DFT results

1. clean 2×1-reconstructed Si(001) surface, band of the symmetric Si-Cl stretch of Cl bonded to Si (one mode per cell) at the reacting site after the step SiH2Cl2(g) → SiHCl2* + H* (at the two atoms of one dimer (bare Ge and bare Ge)), 2.4 nm² cell: r²SCAN+rVV10 (remark: the product may have lower forms) average length of the stretching bonds 2.049 Å, interatomic force constant along the bond axis, from the Cartesian Hessian 14.9 eV/Å², relative weight of the specified vibration in the band 73 %
2. α-cristobalite SiO2(101) with 4.9 single silanols per nm², band of the O-H stretch of hydrogen-bonded OH bonded to Si (the lower in wavenumber of 2 such; one mode per cell) at the reacting site after the step O-H* + SiPh(OMe)3 → O-SiPh(OMe)2* + MeOH, 1.6 nm² cell: DFT (PBEsol) (remark: the product may have lower forms) average length of the stretching bonds 1.005 Å